Computed values

We ran r2SCAN+rVV10 on Ba3GeI2 (space group Fddd, no. 70) and found that its nearest neighbours (Ba–Ge) is 3.25 Å and its nearest neighbours (Ba–I) is 3.54 Å.